Computed values

At the transition-state theory on r²SCAN+rVV10 level, MoO2Cl2 adsorbed on a full inhibitor layer of benzotriazole (bound by benzotriazole + OH* → C6H4N3* + H2O; 2.1 per nm²) on amorphous SiO<sub>2</sub> surface bearing 4.1 OH groups per nm² (cell footprint 1.45 nm², gas pressure set to 10 Pa) (remark: not checked against measurements; one patch of a glass that a learned potential made; the slab has a lower form; with estimated vibrations) shows a log₁₀ of the equilibrium fractional surface coverage of the undissociated molecule at 400 °C, reactions excluded of -4.8.

According to transition-state theory on rev-vdW-DF2//r²SCAN+rVV10, H2 adsorbed on surface product of MoCl<sub>5</sub> + N-H* → N-MoCl<sub>4</sub>* + HCl on a-Si<sub>3</sub>N<sub>4</sub> with 4.3 NH<sub>2</sub> and 4.3 NH sites per square nanometer (cell footprint 1.16 nm², gas pressure set to 10 Pa) (remark: not checked against measurements; one patch of a glass that a learned potential made; the precursor's own reaction is doubtful; the slab has a lower form) has a log₁₀ of the equilibrium fractional surface coverage of the undissociated molecule at 250 °C, reactions excluded of -7.5.

According to transition-state theory on rev-vdW-DF2//r²SCAN+rVV10, tricarbonyl(1,3-cyclohexadiene)ruthenium adsorbed on amorphous Al<sub>2</sub>O<sub>3</sub> surface bearing 7.2 OH groups per nm² (cell footprint 1.11 nm², gas pressure set to 10 Pa) (remark: not checked against measurements; one patch of a glass that a learned potential made; the slab has a lower form) has a log₁₀ of the equilibrium fractional surface coverage of the undissociated molecule at 250 °C, reactions excluded of -7.6.

At the transition-state theory on r²SCAN+rVV10 level, bis(cyclopentadienyl)ruthenium adsorbed on clean (110)-oriented NiAl surface (cell footprint 0.92 nm², gas pressure set to 10 Pa) (remark: not checked against measurements) shows a log₁₀ of the equilibrium fractional surface coverage of the undissociated molecule at 250 °C, reactions excluded of -6.5.

According to transition-state theory on rev-vdW-DF2//r²SCAN+rVV10, MoO2Cl2 adsorbed on a full inhibitor layer of acetic acid (bound by AcOH + OH* → C2H3O2* + H2O; 5.7 per nm²) on wurtzite CoO(0001) with 5.7 bridging OH per nm² (a model of native cobalt oxide) (cell footprint 1.40 nm², gas pressure set to 10 Pa) (remark: not checked against measurements; its electronic state is in doubt; this method nearly closes the oxide's gap; with estimated vibrations) has a log₁₀ of the equilibrium fractional surface coverage of the undissociated molecule at 400 °C, reactions excluded of -10.6.

At the transition-state theory on r²SCAN+rVV10 level, MoO2Cl2 adsorbed on a full inhibitor layer of CF3COOH (bound by CF3COOH → C2OF3* + O* + ½ H2; 3.9 per nm²), less one molecule per cell, on bare molybdenum(110) (cell footprint 1.54 nm², gas pressure set to 10 Pa) (remark: not checked against measurements; with estimated vibrations) shows a log₁₀ of the equilibrium fractional surface coverage of the undissociated molecule at 400 °C, reactions excluded of 0.0.

According to transition-state theory on rev-vdW-DF2//r²SCAN+rVV10, BCl3 adsorbed on bare Si(100), with buckled dimers (p(2×2)) (1.18 nm² cell, gas at 10 Pa) (remark: this method missed its lab check on desorption) has a log₁₀ of the equilibrium fractional surface coverage of the undissociated molecule at 250 °C, reactions excluded of -3.4.

At the transition-state theory on r²SCAN+rVV10 level, MoO2Cl2 adsorbed on a full inhibitor layer of ethanol (bound by EtOH + OH* → C2H5O* + H2O; 4.7 per nm²), less one molecule per cell, on amorphous Ta<sub>2</sub>O<sub>5</sub> surface bearing 4.7 OH groups per nm² (cell footprint 1.27 nm², gas pressure set to 10 Pa) (remark: not checked against measurements; one patch of a glass that a learned potential made; the slab has a lower form; with estimated vibrations) shows a log₁₀ of the equilibrium fractional surface coverage of the undissociated molecule at 400 °C, reactions excluded of -5.7.

At the transition-state theory on r²SCAN+rVV10 level, triethylaluminium adsorbed on bare ruthenium(0001) (cell footprint 1.01 nm², gas pressure set to 10 Pa) shows a log₁₀ of the equilibrium fractional surface coverage of the undissociated molecule at 250 °C, reactions excluded of 0.0.

According to transition-state theory on r²SCAN+rVV10, (cyclopentadienyl)tris(dimethylamido)hafnium adsorbed on a full inhibitor layer of butanethiol (bound by BuSH → C4H9* + S* + ½ H2; 2.7 per nm²) on bare tungsten(110) (cell footprint 1.48 nm², gas pressure set to 10 Pa) (remark: not checked against measurements; with estimated vibrations) has a log₁₀ of the equilibrium fractional surface coverage of the undissociated molecule at 250 °C, reactions excluded of -7.3.

According to transition-state theory on r²SCAN+rVV10, tricarbonyl(2,3-dimethylbutadiene)ruthenium adsorbed on a full inhibitor layer of 3-hexyne (bound by hexyne → C6H9* + ½ H2; 2.7 per nm²), less one molecule per cell, on bare copper(111) (cell footprint 1.48 nm², gas pressure set to 10 Pa) (remark: not checked against measurements; with estimated vibrations) has a log₁₀ of the equilibrium fractional surface coverage of the undissociated molecule at 250 °C, reactions excluded of -6.9.

At the transition-state theory on rev-vdW-DF2//r²SCAN+rVV10 level, MoCl5 adsorbed on a full inhibitor layer of aniline (bound by aniline → C6H6N* + ½ H2; 3.4 per nm²) on bare WC(0001), ending in W (0.88 nm² cell, gas at 10 Pa) (remark: not checked against measurements; each molecule is taken to wait as the bound ion; the adsorbed precursor is ionized, so this holds only at about one per cell; with estimated vibrations) shows a log₁₀ of the equilibrium fractional surface coverage of the undissociated molecule at 400 °C, reactions excluded of 0.0.

According to transition-state theory on rev-vdW-DF2//r²SCAN+rVV10, H2 adsorbed on amorphous TiO2 with 4.1 OH per nm², carrying the product of O-H* + Ru(PhEt)(Et-chd) → O-Ru(PhEt)(Et-chd·H)* (1.46 nm² cell, gas at 10 Pa) (remark: not checked against measurements; one patch of a glass that a learned potential made; the precursor's own reaction is doubtful) has a log₁₀ of the equilibrium fractional surface coverage of the undissociated molecule at 250 °C, reactions excluded of -7.4.

According to transition-state theory on rev-vdW-DF2//r²SCAN+rVV10, HfCl4 adsorbed on a full inhibitor layer of hexanethiol (bound by HexSH + OH* → C6H13S* + H2O; 4.2 per nm²), less one molecule per cell, on amorphous HfO2 with 6.7 OH per nm² (1.19 nm² cell, gas at 10 Pa) (remark: not checked against measurements; one patch of a glass that a learned potential made; with estimated vibrations) has a log₁₀ of the equilibrium fractional surface coverage of the undissociated molecule at 250 °C, reactions excluded of -0.4.

According to transition-state theory on rev-vdW-DF2//r²SCAN+rVV10, (dimethylamino)trimethylsilane adsorbed on hydroxylated m-ZrO<sub>2</sub>(-111), bridging OH coverage 4.5 nm⁻² (cell footprint 1.33 nm², gas pressure set to 10 Pa) (remark: not checked against measurements; includes a rearrangement of the surface) has a log₁₀ of the equilibrium fractional surface coverage of the undissociated molecule at 250 °C, reactions excluded of -7.1.

According to transition-state theory on r²SCAN+rVV10, MoO2Cl2 adsorbed on a full inhibitor layer of benzenethiol (bound by PhSH → C6H5S* + ½ H2; 2.8 per nm²), less one molecule per cell, on bare TiN(100) (1.78 nm² cell, gas at 10 Pa) (remark: not checked against measurements; its electronic state is in doubt; with estimated vibrations) has a log₁₀ of the equilibrium fractional surface coverage of the undissociated molecule at 400 °C, reactions excluded of 0.0.

At the transition-state theory on r²SCAN+rVV10 level, tricarbonyl(trimethylenemethane)ruthenium adsorbed on a full inhibitor layer of butanethiol (bound by BuSH + OH* → C4H9S* + H2O; 3.8 per nm²), less one molecule per cell, on amorphous-like RuO<sub>2</sub> layer on Ru(0001) with 3.8 surface OH per nm² (modelling Ru's native oxide) (cell footprint 1.57 nm², gas pressure set to 10 Pa) (remark: not checked against measurements; its electronic state is in doubt; one patch of a glass that a learned potential made; the reference layer relaxed to a lower form; with estimated vibrations) shows a log₁₀ of the equilibrium fractional surface coverage of the undissociated molecule at 250 °C, reactions excluded of -8.8.

According to transition-state theory on optB88-vdW//r²SCAN+rVV10, bis(ethylcyclopentadienyl)ruthenium adsorbed on a full inhibitor layer of butylphosphonic acid (bound by BuPO3H2 + OH* → PC4H10O3* + H2O; 1.4 per nm²), less one molecule per cell, on amorphous WO<sub>3</sub>, OH coverage 4.1 nm⁻² (native WOx model) (cell footprint 1.46 nm², gas pressure set to 10 Pa) (remark: not checked against measurements; one patch of a glass that a learned potential made; with estimated vibrations) has a log₁₀ of the equilibrium fractional surface coverage of the undissociated molecule at 250 °C, reactions excluded of -0.1.

According to transition-state theory on rev-vdW-DF2//r²SCAN+rVV10, tricarbonyl(trimethylenemethane)ruthenium adsorbed on a full inhibitor layer of acetylacetone (enol) (bound by Hacac → C5H7O2* + ½ H2; 2.4 per nm²), less one molecule per cell, on bare platinum(111) (cell footprint 1.67 nm², gas pressure set to 10 Pa) (remark: not checked against measurements; with estimated vibrations) has a log₁₀ of the equilibrium fractional surface coverage of the undissociated molecule at 250 °C, reactions excluded of 0.0.

According to transition-state theory on r²SCAN+rVV10, B2H6 adsorbed on pristine Ge(100) with tilted dimers in a p(2×2) arrangement (cell footprint 1.28 nm², gas pressure set to 10 Pa) has a log₁₀ of the equilibrium fractional surface coverage of the undissociated molecule at 250 °C, reactions excluded of -7.3.